otherwise Cl-covered Si(001)-2×1, reaction SnCl2(g) → SnCl2* (addition to dangling bonds; the Sn atom bridges the two sites) at the two atoms of one dimer (bare Ge and bare Ge), 2.36 nm² cell
functional: HSE06-D3(BJ)//r2SCAN+rVV10
remark: its k-points omit Γ, so the gap may be too wide
calculated initial band gap E$_g$ of the thin slab with its surface states: 1.65 eV
slab HOMO energy vs. vacuum before reaction: -6.46 eV
slab LUMO energy relative to vacuum before the reaction step: -4.81 eV
calculated thin-slab band gap including surface states with the products adsorbed: 2.22 eV

SrHfO$_3$ in the perovskite structure with 1 Na and 1 F substituting for Sr and O, respectively, per 8 f.u., most favorable arrangement found, cell and ions relaxed, space group Pm, pseudo-cubic axes with a ≤ b ≤ c, monodomain fixed-strain response at 0 K
functional: r2SCAN+rVV10 with PBEsol's Born charges and ε∞
remark: not checked against measurements
effective k value along a over ±1 MV/cm: 27.4
polarization change ΔP along a under 1 MV/cm applied in the dielectrically stiffer sense: 2.31 μC/cm2
energy stored per unit volume at 1 MV/cm along a, in the less easily polarised sense: 1.13 J/cm³

hydroxylated m-HfO$_2$(-111) termination (per nm²: 2.3 terminal OH, 2.3 μ-OH, 2.3 H$_2$O), C atom (in C8H24N4Ta; bonded to 3 H and N; one of 8 alike) of the adsorbed product of the step O-H* + Ta(NMe2)5 → O-Ta(NMe2)4* + HNMe2, surface coverage 0.76 nm⁻²
functional: HSE06 ΔSCF on r2SCAN+rVV10 geometries
remark: not checked against measurements; the product may have lower forms
ΔE$_b$ C 1s relative to C bonded to 3 H and N in PDMAT vapor: -0.63 eV

amorphous oxide with a metal composition of In:Ga:Zn = 1:4:1, H atom (of a hydroxyl; nearest O at 0.983 and 1.90 Å; its O has Zn at 1.99 Å (which has 4 O), Ga at 2.04 Å (5 O), Zn at 2.17 Å (4 O)) at an O vacancy holding two H (charge +2; as one H on metal and a hydroxyl; the missing O was bonded to 1 In, 1 Ga and 1 Zn; nearest metals Ga at 2.1 Å, Zn at 2.2 Å, In at 2.7 Å, Ga at 2.8 Å and Zn at 3.1 Å)
functional: DFT (r2SCAN)
remark: such values missed their lab check, which had only other elements; a learned potential made the glass
quadrupolar coupling C_Q(²H): 0.243 MHz
asymmetry parameter η of the electric field gradient tensor: 0.03

bond-breaking step that turns adsorbed SiHCl$_3$ into adsorbed SiCl$_3$ plus hydrogen adatom on Si/Ti-terminated Ti$_5$Si$_3$(0001)
functional: r2SCAN+rVV10//rev-vdW-DF2
remark: not checked against measurements; run without spin, with rev-vdW-DF2's change with spin added; the program warned about an electronic state
ΔE$_{rxn}$ (species adsorbed separately): -1.54 eV

amorphous InGaZnO4 (cooled at 3 K/ps), O atom (bonded to 3 In and 1 Ga; 2.95 Å from the defect) at an O vacancy holding one H (charge -1; as H on metal; the missing O was bonded to 3 Ga; nearest metals Ga at 1.7 Å, Ga at 2.0 Å, Ga at 2.2 Å, Ga at 3.0 Å and Zn at 3.3 Å)
functional: HSE06 on r2SCAN geometries
remark: such values missed their lab check; a learned potential made the glass; metals trap two of the electrons, and in HSE06 such forms are almost never as stable as charge +1
¹⁷O QCC (C_Q): -2.63 MHz

titanium adatom on gold (111)
functional: r2SCAN+rVV10
remark: the adatom is metastable, as it's lower once it enters or rearranges the surface
adatom–Au bond length (shortest) at the most stable site: 2.53 Å
adatom height at the lowest-energy site, relative to the outermost atom of the clean surface: 1.80 Å
Bader charge at the preferred adsorption site: 1.25 e
adatom local spin magnetic moment, magnitude, by Hirshfeld analysis at the energetically most favorable site: 1.78 Bohr magnetons

polar orthorhombic (Pca21) Hf0.5Zr0.5O2 with Sr on 6.25% of the cation sites and compensating vacancies on 3.12% of the O sites, (111) film at 0% biaxial strain, one quasi-random Hf15Zr15Sr2O62 cell, lowest unconstrained path found for polarization reversal in 32 formula units
functional: DFT-PBEsol
remark: not checked against measurements
ΔE$_{sw}$ (switching barrier): 26.4 meV per formula unit